First-principles data

## MoZrTi₂Se₈ (C2/m)
r²SCAN results
density of states within about 0.4 eV of the Fermi level: 0.307 states/eV per atom
spin polarisation near the Fermi level: 51.24 %
largest spin moment on one atom: 1.600 μB

## Rh4PtAl5 (P4/mmm), neutral Al vacancy (site 2 of 3), 40-atom cell
GGA-PBEsol results
density of states within about 0.4 eV of the Fermi level: 0.306 states/eV per atom

## Sn₂Mg (R32)
GGA-PBEsol results
remark: doubtful
density of states within about 0.4 eV of the Fermi level: 0.440 states/eV per atom

## ZrFe4Si2 (P42/mnm)
PBEsol+SOC results
density of states within about 0.4 eV of the Fermi level: 0.949 states/eV per atom
largest spin moment on one atom: 0.818 μB
largest orbital moment on one atom, in size: 0.028 μB

## SnNiSb (R-3m), point defect In_Sn, x_In = 12.5%
OFR2 results
density of states within about 0.4 eV of the Fermi level: 0.494 states/eV per atom

## MnV₅Si₂ (P-4m2), neutral point defect Va_V (site 2 of 2), cell size N_atoms = 32
HSEsol results
remark: doubtful: the average over energy may be far from the value at the Fermi level itself, and can even change the other way
density of states within about 0.4 eV of the Fermi level: 0.445 states/eV per atom

## W₃V₈Hf (P3m1), neutral point defect Va_W (next to 3 Hf, 12 V and 1 W), cell size N_atoms = 36
GGA-PBEsol results
density of states within about 0.4 eV of the Fermi level: 0.981 states/eV per atom

## GaIn₂P₂As (P-3m1), neutral point defect V_In, cell size N_atoms = 24
optB88-vdW results
density of states within about 0.4 eV of the Fermi level: 0.467 states/eV per atom

## BiAuPd₁₄ (P4/mmm), neutral point defect Au_Pd (site 4 of 5), cell size N_atoms = 32
GGA-PBEsol results
density of states within about 0.4 eV of the Fermi level: 1.321 states/eV per atom

## MgSc4In3 (Pmma), neutral In vacancy (site 3 of 3), 32-atom cell
r²SCAN results
density of states within about 0.4 eV of the Fermi level: 0.817 states/eV per atom

## A15 IrCr₃
r²SCAN results
density of states within about 0.4 eV of the Fermi level: 1.303 states/eV per atom

## InPdU (P-62m), point defect Ni_Pd (next to 6 In and 3 U), x_Ni = 11.1%
GGA-PBEsol results
density of states within about 0.4 eV of the Fermi level: 2.236 states/eV per atom
spin polarisation near the Fermi level: 72.95 %
net spin moment of the cell: 20.55 μB
largest spin moment on one atom: 2.020 μB

## Sn₆GeSi₅ (Pm), point defect Sb_Si (site 3 of 5), 1 in every 10 substituted
SG4 results
density of states within about 0.4 eV of the Fermi level: 0.175 states/eV per atom

## Cr₃Zr₂Si (P6₃/mmc), point defect Mn_Cr, 1 in every 18 substituted
HSE12s results
density of states within about 0.4 eV of the Fermi level: 0.658 states/eV per atom

## Ni₄Ti₇La (Cm), dopants on nearby sites
r2SCAN+SOC results
density of states within about 0.4 eV of the Fermi level: 1.160 states/eV per atom

## Ge₈SiC (Imm2), point defect As_Si, 1 in every 5 substituted
HISS results
density of states within about 0.4 eV of the Fermi level: 0.099 states/eV per atom